Simulation summary

* AgCu2Al (space group Pm, No. 6): DFT (PBEsol) heat of formation -0.03 eV atom⁻¹
* FeCo4Pt (space group P6/mmm, No. 191): optB88-vdW (remark: doubtful: it includes the strain energy of another functional's geometry) heat of formation -0.01 eV atom⁻¹
* Au6Cu2Zn (space group Fmmm, No. 69): r2SCAN+rVV10 heat of formation -0.09 eV atom⁻¹
* RbMgAgTe2 (space group Cmme, No. 67): DFT (r2SCAN) heat of formation -0.88 eV atom⁻¹
* Ti3Rh6In2Sn (space group Immm, No. 71): hybrid DFT (HSE06) heat of formation -0.95 eV atom⁻¹
* MgSnN2 (space group Cm): RPA@r2SCAN heat of formation -0.43 eV atom⁻¹
* In3BP4 (space group R3m, No. 160): PET-MAD-S 1.6 (machine-learned potential) heat of formation -0.08 eV atom⁻¹
* MgBeSnPbAs4 (space group C2, No. 5): hybrid DFT (HSE06) heat of formation -0.24 eV atom⁻¹
* Cr4GeC2As (space group P-6m2, No. 187): DFT (r2SCAN) heat of formation -0.06 eV atom⁻¹
* Ca2ScAuS6 (space group Fm-3m, No. 225): DFT (r2SCAN) heat of formation -0.97 eV atom⁻¹
* LaAu4Cd3 (space group P4/mmm, No. 123): r2SCAN+D3(BJ)-ATM+SOC (remark: doubtful: it includes the strain energy of another functional's geometry) heat of formation -0.32 eV atom⁻¹
* KZn2BO3F2 (space group R32, No. 155): DFT (PBEsol) heat of formation -2.18 eV atom⁻¹
* Mo4SnSTe9 (space group Cm, No. 8): hybrid DFT (HSE06) (remark: doubtful: it includes the strain energy of another functional's geometry) heat of formation -0.27 eV atom⁻¹
* P8SeS5 (space group C2/m, No. 12): MACE-MPA-0 (machine-learned potential) (remark: doubtful: it includes the strain energy of another functional's geometry) heat of formation 0.13 eV atom⁻¹
* Li2Al2SeS3 (space group P1, No. 1), 58% unlike-species pairs, P1 ordering: PET-OMAD-S (machine-learned potential) heat of formation -1.15 eV atom⁻¹
* Mn5Ge3 (space group I4/mcm, No. 140): SevenNet-l3i5 (machine-learned potential) heat of formation -0.12 eV atom⁻¹